Calculated properties

BCT-ZnO(100) surface, 8.3 Å film by r2SCAN -> calculated band gap 1.54 eV [experiment: bulk ZnO (P63mc): band gap = 3.37 eV (300 K)]
ordered Ge2.5Si0.5N4 (No. 166) by LDA (remark: doubtful: it includes the strain energy of another functional's geometry) -> formation energy -0.62 eV per atom
hexagonal Li3P(11-20) surface (No. 194), 8.5 Å film by PBE -> electron affinity 3.00 eV
epsilon-Cu3Sn(100) surface (No. 59), 6.4 Å film by PBEsol -> surface energy 1.11 J/m²
CoCu4 (C2/m), (100) surface, 3.6 Å film by MEAM (force field) -> surface energy 1.45 J/m²
zincblende Si0.5Ge0.5 (No. 216), neutral germanium vacancy, 32-atom cell by WC (remark: doubtful: the moment doesn't fit the electron count, so bands are partly filled on this k-mesh) -> net spin moment of the cell 0.649 μB, largest spin moment on one atom 0.094 μB
Cd5HgS3Te3 (No. 156), substitutional iodine impurity at the tellurium site (site 2 of 3), 1 in 9 by PBEsol (remark: doubtful) -> lattice constant c 21.43 Å
AlAs, (10-10) slab, about 14 Å thick, with Sb for the outermost As by WC -> calculated band gap 0.62 eV
NbS2, free-standing 2D crystal by LDA -> work function 6.32 eV
Rb2SiF6(110) surface (No. 225), 6.1 Å film by PBE -> electron affinity 1.49 eV
ZrTaC2(110) surface (No. 123), 9.2 Å film by PBEsol -> density of states within about 0.2 eV of the Fermi level 0.229 states/eV per atom
ordered CdS0.5Se0.5(11-20) surface (No. 156), 6.3 Å film by PET-MAD-S 1.6 (machine-learned potential) -> surface energy 0.39 J/m²
ordered In0.5Ga0.5S (No. 187), neutral indium on the gallium site, 32-atom cell, from the pure elements by LDA (remark: doubtful: it includes the strain energy of another functional's geometry) -> formation energy 0.16 eV
GeBi2Te4 (No. 160) by PBEsol0 (remark: doubtful: the step to a band edge, which was taken from another method's bands, may not hold here) -> calculated band gap 0.92 eV [experiment: GeBi2Te4 (R-3m): band gap = 0.2 eV (0 K)]
AlB3N2P2 (No. 8) by PET-OMAD-S+D3(BJ) (machine-learned potential) -> shear modulus (Hill average) 34.49 GPa, Young's modulus (Hill average) 88.39 GPa
HfSnS2Se2 (No. 10) by PBE+D3(BJ) -> formation energy -0.90 eV per atom